When DyBi in Fm-3m is calculated with r²SCAN+rVV10, the bulk modulus B is 62 GPa.

We ran r2SCAN on SrGa4O7 in C2/c and found that its mass density is 4.65 g/cm³, its energy relative to the most stable decomposition products is 4 meV atom⁻¹ and its cohesive energy of the solid is 5.06 eV atom⁻¹.

When a NiPtGe2(101) slab in P21/m (NSP calculation) is calculated with r2SCAN, the WF is 5.0 eV.

We ran HSE06 on CaTm2Ge4O12 in Cmme and found that its cell volume per atom is 13 Å³ per atom.

When Cs2Au3Sn in Pmma is calculated with r2SCAN, the cell volume per atom is 31 Å³ per atom.

We ran r2SCAN on Pt4Ag in R-3m and found that its net magnetization is 0.0 μB per atom.

We ran r²SCAN+rVV10 on Ti4N in Cmmm and found that its cell volume per atom is 14 Å³ per atom.

Experimentally, TaS2 (P63/mmc) has a density of 6.86 g/cm³ (hexagonal). We ran rev-vdW-DF2 on 2H-tantalum(IV) sulfide in P63/mmc and found that its mass density is 6.94 g/cm³, its energy relative to the most stable decomposition products is 6 meV atom⁻¹ and its DOS at E_F is 0.83 per eV per atom.